Simulation summary

gas-phase ion-pair formation e⁻ + SiF3(NEt2) → SiF3⁻ + NEt2⁺ (rearranged) + e⁻ / r2SCAN-D4//ωB97X-D3(BJ) (remark: not checked against measurements) / thermochemical threshold energy at 0 K: 7.25 eV
Ga2O3 in the amorphous state, Ga atom (bonded to 4 O; to 5 O without the defect; 3.34 Å from the defect) at an O vacancy (charge 0; the missing O was bonded to 3 Ga; nearest metals Ga at 1.3 Å, Ga at 1.7 Å, Ga at 3.0 Å, Ga at 3.2 Å and Ga at 3.3 Å) / r2SCAN (remark: not checked against measurements; a learned potential made the glass; includes a lasting rearrangement of the glass; with the core hole its sign may differ) / initial-state Ga 1s binding-energy shift (relative to its element's mean in the defect-free film): 0.33 eV / initial-state Ga 1s binding-energy shift (relative to the same atom without the defect): 0.12 eV
electron-impact ion-pair formation from gas-phase GaCl(NH2)2 giving Ga(NH2)2⁺ and Cl⁻ / r2SCAN-D4//ωB97X-D3(BJ) (remark: not checked against measurements) / thermochemical threshold energy at 0 K: 7.67 eV
V_O in amorphous Ga-Zn-O (Ga:Zn = 1:5 at. ratio), site average / HSE06 (remark: a learned potential made the glass; probably too shallow; leaves out levels buried in the valence band, so may be too shallow) / filled Kohn-Sham defect level relative to the conduction band minimum (charge 0): -1.62 eV